Computed values

At the G₀W₀@r2SCAN, with r2SCAN's spin-orbit correction level, zircon-type ScAsO4 (I41/amd) (wavelength: 193, thickness: 1000, diameter: 30, bias: 2, gap: G0W0, bands: semilocal) shows a computed photodiode Eg of 6.88 eV.

At the G₀W₀@r2SCAN, with r2SCAN's spin-orbit correction level, orthorhombic InS (Pnnm) (wavelength: 405, thickness: 500, diameter: 20, bias: 1.2, gap: G0W0, bands: semilocal) shows a computed photodiode Eg of 1.96 eV.

At the HSE06, with r2SCAN's spin-orbit correction level, Mg2ZnTe3 (Cc) shows a computed photodiode Eg of 2.68 eV.

According to HSE06, with r2SCAN's spin-orbit correction, scheelite-type BaMoO4 (I41/a) has a computed photodiode Eg of 5.58 eV.

At the HSE06, with r2SCAN's spin-orbit correction level, HgIn2S4 thiospinel shows a computed photodiode Eg of 1.50 eV.

According to HSE06, with r2SCAN's spin-orbit correction, InGaSnO5 (P2/m) has a computed photodiode Eg of 3.26 eV.

At the HSE06, with r2SCAN's spin-orbit correction level, Rb2HfS3 (No. 62) shows a computed photodiode Eg of 2.90 eV.

At the HSE06, with r2SCAN's spin-orbit correction level, RuSbS (P21/c) shows a computed photodiode Eg of 1.55 eV.

At the HSE06, with r2SCAN's spin-orbit correction level, BaCa2MgSi2O8 (No. 147) shows a computed photodiode Eg of 7.01 eV.

At the HSE06, with r2SCAN's spin-orbit correction level, Ga4GeSb2Te (I-4) (wavelength: 940, thickness: 600, diameter: 5, bias: 1.2, gap: HSE06, bands: hse06) shows a computed photodiode Eg of 0.65 eV.

At the HSE06, with r2SCAN's spin-orbit correction level, SiSe2 (No. 14) (wavelength: 280, thickness: 2000, diameter: 50, bias: 3, gap: HSE06, bands: semilocal) shows a computed photodiode Eg of 3.08 eV.

According to HSE06, with r2SCAN's spin-orbit correction, GeSe2 (I-42d) has a computed photodiode Eg of 2.49 eV.